At the r2SCAN+D3(BJ) level, Al₃Ga₅Se₅S₃ (P3m1) (pressurized to 4.5 GPa) shows a calculated VBM–CBM gap of 0.9 eV. According to r2SCAN+rVV10, CdSnSe₂ (P3m1) has a calculated VBM–CBM gap of 0.4 eV. At the HSE06+D3(BJ) level, WTiS₂Se₂ (P-3m1) (+1% biaxial strain in (0001), no Poisson relaxation) shows a calculated VBM–CBM gap of 0.0 eV. At the GW (G0W0@HSE06) level, CdLi₂GeS₃Te (Cm) shows a calculated VBM–CBM gap of 3.1 eV. According to hybrid DFT (HSE06), Co₂RuFeY₄ (Pm) (+1.5% (010) biaxial strain) (remark: doubtful: the cell isn't fully relaxed) has a calculated VBM–CBM gap of 0.0 eV. At the DFT (LDA) level, c-boron arsenide shows a calculated VBM–CBM gap of 1.1 eV. Experiment gives BAs (F-43m) a band gap of 1.82 eV (zincblende). At the DFT (LDA) level, ZnMgLi₂F₆ (P4/mmm) shows a calculated VBM–CBM gap of 3.2 eV. At the DFT (PBEsol) level, CuSrTeO₆ (P-31c) (+0.8% (0001) biaxial strain) shows a calculated VBM–CBM gap of 0.0 eV.